When rhombohedral Na$_{2}$Li$_{2}$SrBi$_{2}$ (No. 166) is calculated with r2SCAN+rVV10, the density is 4.85 g/cm³, the energy above competing phases is 9 meV/atom and the cohesive energy is 2.53 eV/atom.
When tetragonal TaW$_{2}$B (No. 141) is calculated with DFT-r2SCAN, the density is 17.09 g/cm³, the energy above competing phases is 17 meV/atom, the cohesive energy is 7.96 eV/atom and the states at Fermi level is 0.21 per eV per atom.